With rVV10, we obtain for SrGe2Br3Cl3 (space group Cm) (remark: doubtful: the cell and its end members may not have kept one structure) an energy of mixing from SrGe2Br6 and SrGe2Cl6 in the C2/m structure of -0.009 meV/atom.